Simulation summary

According to r2SCAN+rVV10, (0001)-oriented wurtzite-type Al0.67Sc0.33N between Hf(0001) electrodes at zero bias (8 cation planes thick, ordered alloy with zigzag chains of the rarer cation, hcp Hf strained to fit the film, single domain, at the interface that the polarization points away from) (remark: not checked against measurements; an interface reacted) has a distance from the film's outermost cations to the electrode's first plane of 2.25 Å, a buckling of the electrode's first plane of 0.12 Å, a Bader charge of the nearer half of the electrode of 12.91 e/nm², a mean Bader charge of the film's outermost N of -2.13 e and a greatest height of the film's N beyond its outermost cations of 3.49 Å.

At the r2SCAN+rVV10 level, a short-circuited metal-insulator-metal stack (metal: Pt(111), insulator: wurtzite Al0.67Sc0.33N(0001)) (8 cation planes thick, ordered alloy with zigzag chains of the rarer cation, fcc Pt strained to fit the film, single domain, with 1 N added for each outermost cation at its top interface, polarized toward the top interface, at the interface that the polarization points away from) (remark: not checked against measurements) shows a distance from the film's outermost cations to the electrode's first plane of 2.57 Å, a buckling of the electrode's first plane of 0.41 Å, a Bader charge of the nearer half of the electrode of 0.52 e/nm², a mean Bader charge of the film's outermost N of -1.82 e and a greatest height of the film's N beyond its outermost cations of 0.50 Å.

At the r2SCAN+rVV10 level, tetragonal (P4mm) PbTiO3(001) sandwiched between short-circuited Pd(001) electrodes (16 cation planes thick, ending in TiO2 below and PbO above, fcc Pd strained to fit the film, abrupt single-domain model, polarized toward the top interface, at the interface that the polarization points toward) (remark: not checked against measurements) shows a distance from the film's outermost cations to the electrode's first plane of 2.49 Å, a buckling of the electrode's first plane of 0.20 Å, a Bader charge of the nearer half of the electrode of -1.62 e/nm², a mean Bader charge of the film's outermost O of -1.16 e and a greatest height of the film's O beyond its outermost cations of -0.43 Å.

At the r2SCAN+rVV10 level, a ferroelectric Pca2_1 HfO2(001) film sandwiched between V(110) electrodes under short-circuit conditions (8 cation planes thick, bcc V strained to fit the film, abrupt single-domain model, polarization counted from cubic fluorite, at the interface that the polarization points away from) (remark: not checked against measurements) shows a distance from the film's outermost cations to the electrode's first plane of 2.70 Å, a buckling of the electrode's first plane of 0.32 Å, a Bader charge of the nearer half of the electrode of 4.70 e/nm², a mean Bader charge of the film's outermost O of -1.36 e and a greatest height of the film's O beyond its outermost cations of 1.43 Å.

According to r2SCAN+rVV10, a tetragonal PbTiO3(001) film (space group P4mm) between two short-circuited SrO-terminated SrIrO3(001) electrodes (17 cation planes thick, ending in TiO2, cubic perovskite SrIrO3 strained to fit the film, abrupt single-domain model, at the interface that the polarization points away from) (remark: not checked against measurements) has a distance from the film's outermost cations to the electrode's first plane of 2.05 Å, a buckling of the electrode's first plane of 0.22 Å, a Bader charge of the nearer half of the electrode of 1.98 e/nm², a mean Bader charge of the film's outermost O of -1.29 e and a greatest height of the film's O beyond its outermost cations of 0.22 Å.

According to r2SCAN+rVV10, a shorted capacitor of tetragonal (P4mm) BaTiO3 (001) between Ir(001) electrodes (17 cation planes thick, ending in TiO2, fcc Ir strained to fit the film, abrupt single-domain model, at the interface that the polarization points toward) (remark: not checked against measurements) has a distance from the film's outermost cations to the electrode's first plane of 1.95 Å, a buckling of the electrode's first plane of 0.00 Å, a Bader charge of the nearer half of the electrode of 0.37 e/nm², a mean Bader charge of the film's outermost O of -1.15 e and a greatest height of the film's O beyond its outermost cations of -0.10 Å.

According to r2SCAN+rVV10, tetragonal (P4mm) PbTiO3(001) sandwiched between short-circuited Pt(001) electrodes (17 cation planes thick, ending in TiO2, fcc Pt strained to fit the film, abrupt single-domain model, with Zr in place of all the outermost cations at its top interface, polarized away from the top interface, at the interface that the polarization points away from) (remark: not checked against measurements) has a distance from the film's outermost cations to the electrode's first plane of 2.66 Å, a buckling of the electrode's first plane of 0.00 Å, a Bader charge of the nearer half of the electrode of 2.09 e/nm², a mean Bader charge of the film's outermost O of -1.18 e and a greatest height of the film's O beyond its outermost cations of 0.58 Å.

At the r2SCAN+rVV10 level, a short-circuited SrRuO3(001)/wurtzite Al0.67Sc0.33N(0001)/SrRuO3(001) capacitor with RuO2-terminated electrodes (8 cation planes thick, ordered alloy with zigzag chains of the rarer cation, cubic perovskite SrRuO3 strained to fit the film, single domain, at the interface that the polarization points away from) (remark: not checked against measurements; the electrode is strained by up to 6.2%; an electrode reconstructed; an interface reacted) shows a distance from the film's outermost cations to the electrode's first plane of 2.26 Å, a buckling of the electrode's first plane of 3.18 Å, a Bader charge of the nearer half of the electrode of -2.55 e/nm², a mean Bader charge of the film's outermost N of -1.63 e and a greatest height of the film's N beyond its outermost cations of 2.27 Å.

At the r2SCAN+rVV10 level, a ferroelectric Pca2_1 Hf0.5Zr0.5O2(001) film sandwiched between W(110) electrodes under short-circuit conditions (8 cation planes thick, ordered alloy, bcc W strained to fit the film, abrupt single-domain model, polarization counted from cubic fluorite, with 1/2 H added for each outermost cation at its top interface, polarized away from the top interface, at the interface that the polarization points away from) (remark: not checked against measurements) shows a distance from the film's outermost cations to the electrode's first plane of 2.84 Å, a buckling of the electrode's first plane of 0.28 Å, a Bader charge of the nearer half of the electrode of 4.51 e/nm², a mean Bader charge of the film's outermost H of -0.48 e, a mean Bader charge of the film's outermost O of -1.25 e and a greatest height of the film's H beyond its outermost cations of 1.70 Å.

At the r2SCAN+rVV10 level, a short-circuited metal-insulator-metal stack (metal: Mo(110), insulator: wurtzite Al0.67Sc0.33N(0001)) (8 cation planes thick, ordered alloy with zigzag chains of the rarer cation, bcc Mo strained to fit the film, abrupt single-domain model, with 2/3 N added for each outermost cation at its top interface, polarized away from the top interface, at the interface that the polarization points toward) (remark: not checked against measurements; an electrode reconstructed) shows a distance from the film's outermost cations to the electrode's first plane of 2.60 Å, a buckling of the electrode's first plane of 0.40 Å, a Bader charge of the nearer half of the electrode of -3.12 e/nm², a mean Bader charge of the film's outermost N of -2.21 e and a greatest height of the film's N beyond its outermost cations of -0.36 Å.

At the r2SCAN+rVV10 level, t-KNbO3(001) (space group P4mm) between VN(001) electrodes in short circuit (17 cation planes thick, ending in KO, rock-salt VN strained to fit the film, abrupt single-domain model, polarity named as it started, at the interface that the polarization points away from) (remark: not checked against measurements; the film lost most of its polarization as it relaxed) shows a distance from the film's outermost cations to the electrode's first plane of 2.66 Å, a buckling of the electrode's first plane of 0.80 Å, a Bader charge of the nearer half of the electrode of 2.68 e/nm², a mean Bader charge of the film's outermost O of -1.08 e and a greatest height of the film's O beyond its outermost cations of 0.50 Å.

At the r2SCAN+rVV10 level, a shorted capacitor of tetragonal (P4mm) BaTiO3 (001) between LaO-ended LaNiO3(001) electrodes (17 cation planes thick, ending in TiO2, cubic perovskite LaNiO3 strained to fit the film, abrupt single-domain model, at the interface that the polarization points toward) (remark: not checked against measurements) shows a distance from the film's outermost cations to the electrode's first plane of 1.95 Å, a buckling of the electrode's first plane of 0.25 Å, a Bader charge of the nearer half of the electrode of 1.37 e/nm², a mean Bader charge of the film's outermost O of -1.31 e and a greatest height of the film's O beyond its outermost cations of 0.00 Å.

According to r2SCAN+rVV10, a short-circuited SrRuO3(001)/wurtzite AlN(0001)/SrRuO3(001) capacitor with SrO-terminated electrodes (8 cation planes thick, cubic perovskite SrRuO3 strained to fit the film, abrupt single-domain model, at the interface that the polarization points toward) (remark: not checked against measurements; an electrode reconstructed) has a distance from the film's outermost cations to the electrode's first plane of 2.44 Å, a buckling of the electrode's first plane of 1.64 Å, a Bader charge of the nearer half of the electrode of -4.76 e/nm², a mean Bader charge of the film's outermost N of -2.39 e and a greatest height of the film's N beyond its outermost cations of -0.19 Å.

At the r2SCAN+rVV10 level, the short-circuited TiN(111)/Pca2_1-Hf0.5Zr0.5O2(001)/TiN(111) heterostructure with each electrode terminated by its Ti plane (8 cation planes thick, ordered alloy, rock-salt TiN strained to fit the film, abrupt single-domain model, polarization counted from cubic fluorite, with 1/2 O added for each outermost cation at its top interface, polarized toward the top interface, at the interface that the polarization points toward) (remark: not checked against measurements; the film reconstructed here) shows a distance from the film's outermost cations to the electrode's first plane of 2.71 Å, a buckling of the electrode's first plane of 0.10 Å, a Bader charge of the nearer half of the electrode of 7.97 e/nm², a mean Bader charge of the film's outermost O of -1.39 e and a greatest height of the film's O beyond its outermost cations of 1.50 Å.

At the r2SCAN+rVV10 level, a ferroelectric Pca2_1 ZrO2(001) film sandwiched between Pt(111) electrodes under short-circuit conditions (8 cation planes thick, fcc Pt strained to fit the film, abrupt single-domain model, polarization counted from cubic fluorite, at the interface that the polarization points away from) (remark: not checked against measurements; the electrode is strained by up to 5.3%; an electrode reconstructed) shows a distance from the film's outermost cations to the electrode's first plane of 3.15 Å, a buckling of the electrode's first plane of 0.04 Å, a Bader charge of the nearer half of the electrode of 0.99 e/nm², a mean Bader charge of the film's outermost O of -1.11 e and a greatest height of the film's O beyond its outermost cations of 1.19 Å.

At the r2SCAN+rVV10 level, the short-circuited Cu/o-ZrO2/Cu heterostructure (polar Pca2_1 phase, all layers (111)-oriented) (6 cation planes thick, fcc Cu strained to fit the film, abrupt single-domain model, polarization counted from cubic fluorite, at the interface that the polarization points toward) (remark: not checked against measurements; the electrode is strained by up to 5.3%) shows a distance from the film's outermost cations to the electrode's first plane of 2.80 Å, a buckling of the electrode's first plane of 0.42 Å, a Bader charge of the nearer half of the electrode of -0.66 e/nm², a mean Bader charge of the film's outermost O of -1.31 e and a greatest height of the film's O beyond its outermost cations of 0.89 Å.

At the r2SCAN+rVV10 level, the short-circuited Ni/o-Hf0.5Zr0.5O2/Ni heterostructure (polar Pca2_1 phase, all layers (001)-oriented) (8 cation planes thick, ordered alloy, fcc Ni strained to fit the film, abrupt single-domain model, polarization counted from cubic fluorite, at the interface that the polarization points away from) (remark: not checked against measurements) shows a distance from the film's outermost cations to the electrode's first plane of 2.76 Å, a buckling of the electrode's first plane of 0.36 Å, a Bader charge of the nearer half of the electrode of 2.21 e/nm², a mean magnetic moment in the electrode's first plane of 0.79 μB, a mean Bader charge of the film's outermost O of -1.22 e and a greatest height of the film's O beyond its outermost cations of 1.27 Å.

At the r2SCAN+rVV10 level, a ferroelectric Pca2_1 HfO2(001) film sandwiched between Hf(0001) electrodes under short-circuit conditions (8 cation planes thick, hcp Hf strained to fit the film, abrupt single-domain model, polarization counted from cubic fluorite, at the interface that the polarization points toward) (remark: not checked against measurements; the electrode is strained by up to 5.6%) shows a distance from the film's outermost cations to the electrode's first plane of 2.65 Å, a buckling of the electrode's first plane of 0.67 Å, a Bader charge of the nearer half of the electrode of 2.48 e/nm², a mean Bader charge of the film's outermost O of -1.37 e and a greatest height of the film's O beyond its outermost cations of 1.25 Å.

According to r2SCAN+rVV10, t-BaTiO3(001) (space group P4mm) between TiN(001) electrodes in short circuit (17 cation planes thick, ending in TiO2, rock-salt TiN strained to fit the film, abrupt single-domain model, at the interface that the polarization points away from) (remark: not checked against measurements; the electrode is strained by up to 6.1%) has a distance from the film's outermost cations to the electrode's first plane of 2.21 Å, a buckling of the electrode's first plane of 0.20 Å, a Bader charge of the nearer half of the electrode of 2.48 e/nm², a mean Bader charge of the film's outermost O of -1.29 e and a greatest height of the film's O beyond its outermost cations of 0.13 Å.

According to r2SCAN+rVV10, a short-circuited metal-insulator-metal stack (metal: Al(111), insulator: wurtzite GaN(0001)) (8 cation planes thick, fcc Al strained to fit the film, single domain, at the interface that the polarization points toward) (remark: not checked against measurements; an electrode reconstructed; an interface reacted) has a distance from the film's outermost cations to the electrode's first plane of 2.53 Å, a buckling of the electrode's first plane of 0.04 Å, a Bader charge of the nearer half of the electrode of 1.62 e/nm², a mean Bader charge of the film's outermost N of -1.58 e and a greatest height of the film's N beyond its outermost cations of -0.65 Å.

At the r2SCAN+rVV10 level, a tetragonal BaTiO3(001) film (space group P4mm) between two short-circuited IrO2-terminated SrIrO3(001) electrodes (17 cation planes thick, ending in BaO, cubic perovskite SrIrO3 strained to fit the film, abrupt single-domain model, at the interface that the polarization points toward) (remark: not checked against measurements) shows a distance from the film's outermost cations to the electrode's first plane of 2.04 Å, a buckling of the electrode's first plane of 0.23 Å, a Bader charge of the nearer half of the electrode of -1.70 e/nm², a mean Bader charge of the film's outermost O of -1.18 e and a greatest height of the film's O beyond its outermost cations of -0.14 Å.

According to r2SCAN+rVV10, the short-circuited TiN(111)/Pca2_1-HfO2(001)/TiN(111) heterostructure with each electrode terminated by its Ti plane (8 cation planes thick, rock-salt TiN strained to fit the film, abrupt single-domain model, polarization counted from cubic fluorite, at the interface that the polarization points toward) (remark: not checked against measurements) has a distance from the film's outermost cations to the electrode's first plane of 2.59 Å, a buckling of the electrode's first plane of 0.25 Å, a Bader charge of the nearer half of the electrode of 4.06 e/nm², a mean Bader charge of the film's outermost O of -1.34 e and a greatest height of the film's O beyond its outermost cations of 1.38 Å.

At the r2SCAN+rVV10 level, a ferroelectric Pca2_1 Hf0.5Zr0.5O2(001) film sandwiched between Cu(110) electrodes under short-circuit conditions (8 cation planes thick, ordered alloy, fcc Cu strained to fit the film, abrupt single-domain model, polarization counted from cubic fluorite, at the interface that the polarization points away from) (remark: not checked against measurements) shows a distance from the film's outermost cations to the electrode's first plane of 2.66 Å, a buckling of the electrode's first plane of 0.31 Å, a Bader charge of the nearer half of the electrode of 2.38 e/nm², a mean Bader charge of the film's outermost O of -1.25 e and a greatest height of the film's O beyond its outermost cations of 1.29 Å.

According to r2SCAN+rVV10, the TaN/Al0.67Sc0.33N/TaN stack in short circuit ((0001)-oriented wurtzite film, Ta-terminated (111) electrodes) (8 cation planes thick, ordered alloy with zigzag chains of the rarer cation, rock-salt TaN strained to fit the film, abrupt single-domain model, at the interface that the polarization points toward) (remark: not checked against measurements; the electrode is strained by up to 5.4%) has a distance from the film's outermost cations to the electrode's first plane of 2.22 Å, a buckling of the electrode's first plane of 0.30 Å, a Bader charge of the nearer half of the electrode of 1.25 e/nm², a mean Bader charge of the film's outermost N of -2.23 e and a greatest height of the film's N beyond its outermost cations of -0.31 Å.

According to r2SCAN+rVV10, the short-circuited IrO2(100)/Pca2_1-Hf0.5Zr0.5O2(001)/IrO2(100) heterostructure with each electrode terminated by its O plane (4 cation planes thick, ordered alloy, rutile IrO2 strained to fit the film, abrupt single-domain model, polarization counted from cubic fluorite, polarity named as it started, at the interface that the polarization points away from) (remark: not checked against measurements; the film distorted out of its phase; the film reconstructed here) has a distance from the film's outermost cations to the electrode's first plane of 1.63 Å, a buckling of the electrode's first plane of 0.36 Å, a Bader charge of the nearer half of the electrode of -1.31 e/nm², a mean Bader charge of the film's outermost O of -1.11 e and a greatest height of the film's O beyond its outermost cations of 1.42 Å.

At the r2SCAN+rVV10 level, the short-circuited Ni/o-ZrO2/Ni heterostructure (polar Pca2_1 phase, all layers (111)-oriented) (6 cation planes thick, fcc Ni strained to fit the film, abrupt single-domain model, polarization counted from cubic fluorite, at the interface that the polarization points away from) (remark: not checked against measurements) shows a distance from the film's outermost cations to the electrode's first plane of 2.72 Å, a buckling of the electrode's first plane of 0.37 Å, a Bader charge of the nearer half of the electrode of 1.45 e/nm², a mean magnetic moment in the electrode's first plane of 0.75 μB, a mean Bader charge of the film's outermost O of -1.27 e and a greatest height of the film's O beyond its outermost cations of 1.28 Å.

According to r2SCAN+rVV10, a ferroelectric Pca2_1 Hf0.5Zr0.5O2(111) film sandwiched between Ru(0001) electrodes under short-circuit conditions (6 cation planes thick, ordered alloy, hcp Ru strained to fit the film, abrupt single-domain model, polarization counted from cubic fluorite, with 1/2 O added for each outermost cation at its top interface, polarized toward the top interface, at the interface that the polarization points toward) (remark: not checked against measurements) has a distance from the film's outermost cations to the electrode's first plane of 3.05 Å, a buckling of the electrode's first plane of 0.16 Å, a Bader charge of the nearer half of the electrode of 2.97 e/nm², a mean Bader charge of the film's outermost O of -1.22 e and a greatest height of the film's O beyond its outermost cations of 1.52 Å.

At the r2SCAN+rVV10 level, the short-circuited ZrN(111)/Pca2_1-ZrO2(001)/ZrN(111) heterostructure with each electrode terminated by its Zr plane (8 cation planes thick, rock-salt ZrN strained to fit the film, abrupt single-domain model, polarization counted from cubic fluorite, at the interface that the polarization points away from) (remark: not checked against measurements; the electrode is strained by up to 6.2%) shows a distance from the film's outermost cations to the electrode's first plane of 2.96 Å, a buckling of the electrode's first plane of 0.16 Å, a Bader charge of the nearer half of the electrode of 5.73 e/nm², a mean Bader charge of the film's outermost O of -1.41 e and a greatest height of the film's O beyond its outermost cations of 1.62 Å.

At the r2SCAN+rVV10 level, the TaN/Ga0.67Sc0.33N/TaN stack in short circuit ((0001)-oriented wurtzite film, N-terminated (111) electrodes) (8 cation planes thick, ordered alloy with zigzag chains of the rarer cation, rock-salt TaN strained to fit the film, abrupt single-domain model, at the interface that the polarization points toward) (remark: not checked against measurements; the electrode is strained by up to 6.5%; an electrode reconstructed) shows a distance from the film's outermost cations to the electrode's first plane of 2.01 Å, a buckling of the electrode's first plane of 0.05 Å, a Bader charge of the nearer half of the electrode of -2.83 e/nm², a mean Bader charge of the film's outermost N of -1.68 e and a greatest height of the film's N beyond its outermost cations of -0.57 Å.

According to r2SCAN+rVV10, tetragonal (P4mm) BaTiO3(001) sandwiched between short-circuited Pt(001) electrodes (17 cation planes thick, ending in BaO, at -2% biaxial strain, fcc Pt strained to fit the film, abrupt single-domain model, at the interface that the polarization points away from) (remark: not checked against measurements) has a distance from the film's outermost cations to the electrode's first plane of 2.73 Å, a buckling of the electrode's first plane of 0.43 Å, a Bader charge of the nearer half of the electrode of 0.13 e/nm², a mean Bader charge of the film's outermost O of -1.16 e and a greatest height of the film's O beyond its outermost cations of 0.46 Å.

At the r2SCAN+rVV10 level, a ferroelectric Pca2_1 Hf0.5Zr0.5O2(001) film sandwiched between Mo(110) electrodes under short-circuit conditions (8 cation planes thick, ordered alloy, bcc Mo strained to fit the film, single domain, polarization counted from cubic fluorite, with Si in place of all the outermost cations at its top interface, polarized toward the top interface, at the interface that the polarization points away from) (remark: not checked against measurements; an interface reacted) shows a distance from the film's outermost cations to the electrode's first plane of 2.77 Å, a buckling of the electrode's first plane of 0.29 Å, a Bader charge of the nearer half of the electrode of 2.96 e/nm², a mean Bader charge of the film's outermost O of -1.25 e and a greatest height of the film's O beyond its outermost cations of 1.46 Å.

According to r2SCAN+rVV10, FE HfO2 (orthorhombic, Pca21, (001) orientation) contacted on both sides by TaN(001) electrodes shorted together (8 cation planes thick, rock-salt TaN strained to fit the film, abrupt single-domain model, polarization counted from cubic fluorite, at the interface that the polarization points toward) (remark: not checked against measurements; the electrode is strained by up to 6.4%; an electrode reconstructed; the film reconstructed here) has a distance from the film's outermost cations to the electrode's first plane of 2.41 Å, a buckling of the electrode's first plane of 1.45 Å, a Bader charge of the nearer half of the electrode of -0.89 e/nm², a mean Bader charge of the film's outermost O of -1.32 e and a greatest height of the film's O beyond its outermost cations of 0.69 Å.